Formula, Symmetry, Theory, N(EF) with SOC [per eV per atom]
NpEuN3, "Imma, #74", r²SCAN, 1.15
PtSrGe2, "R-3m, #166", r²SCAN, 0.30
MgAg2Au, F-43m, r²SCAN, 0.28
BiCaSrF2, "I4mm, #107", r²SCAN, 0.13